crystal & system & functional & remark & arithmetic mean of the ²H C_Q magnitudes at 32 sites [MHz] & smallest ²H NMR quadrupolar coupling magnitude C_Q in a set of 32 sites [MHz] & unsigned quadrupolar coupling C_Q of the ²H nucleus, greatest value among 32 sites [MHz] & 1σ variation over 32 sites in the unsigned ²H NMR quadrupolar coupling C_Q [MHz] & ²H nuclear quadrupole coupling constant C_Q for H on O coordinated to 1 Ga and 1 Zn (mean absolute value, 3 sites) [MHz] & mean abs(C_Q) of ²H over 4 sites where the attached O is coordinated by 2 In [MHz] \\
\hline
non-crystalline In–Ga–Zn oxide with [In]:[Ga]:[Zn] = 3:2:1 & hydroxyl's H at interstitial H (charge +1) & LAK on r²SCAN geometries & such values missed their lab check, which had only other elements; a learned potential made the glass; some sites include a lasting rearrangement of the glass & 0.232 & 0.131 & 0.290 & 0.040 & 0.254 & 0.233 \\